DFT results

In experiments on AgGaS2 (I-42d), the band gap is 2.62 eV (298 K). At the HSE06 level, chalcopyrite AGS shows a calculated lowest direct bandgap of 2.270 eV and a directionally averaged hole effective mass (harmonic mean) of 0.566 m₀.